C2F6O3 (P-1)
functional: rVV10
remark: without LO-TO splitting
highest zone-center phonon frequency: 1188 cm-1

NiAg (R-3m)
functional: PET-OMat-S (machine-learned potential)
remark: without LO-TO splitting
highest zone-center phonon frequency: 256 cm-1

Ti<sub>3</sub>MoAl<sub>4</sub> (C2)
functional: MACE-MPA-0 (machine-learned potential)
remark: without LO-TO splitting
highest zone-center phonon frequency: 321 cm-1

Ba<sub>2</sub>IrZnN (P4/mmm)
functional: optB88-vdW
remark: without LO-TO splitting
highest zone-center phonon frequency: 812 cm-1